DFT results

- ScVFe$_{2}$C (P4/mmm): PET-OMat-S (machine-learned potential) volume 12.0 Å3/atom
- C$_{14}$H$_{14}$N$_{4}$Se$_{4}$ (P$\bar{1}$): r2SCAN+D3(BJ) density 2.219 g cm⁻³, mean nearest-neighbour (NN) spacing 1.215 Å, a-axis length 5.054 Å, cell length b 9.232 Å, length of lattice vector c 9.572 Å, d$_{avg}$ (Se site to first-shell neighbours) 1.832 Å
- AuS$_{2}$Cl (C222$_{1}$), +1% axial strain along [100] at fixed cross-section: DFT-r2SCAN theoretical band-gap energy 1.23 eV
- Hg$_{3}$ZnSTe$_{3}$ (R3m): DFT-r2SCAN density 7.161 g cm⁻³, mean nearest-neighbour (NN) spacing 2.669 Å, a-axis length 4.457 Å, length of lattice vector c 43.75 Å, average Hg-site bond length (4 nearest neighbors) 2.753 Å